formula  symmetry  system  method  result
C6 Ga3 Mn4 Mo3 Sc2  P6̄2m, No. 189  -  r²SCAN  magnetic moment per atom 0.00 μB/atom
zinc iron scandium oxide (Zn₂FeScO₅)  Pmc2₁, No. 26  -  r²SCAN+U  calculated band-gap energy 2.90 eV
Ti2Nb3Te4  C2/m  no spin  r²SCAN  volume 21.9 Å³/atom
Zr4TaNbN6  Pm  -  r²SCAN  magnetic moment per atom 0.00 μB/atom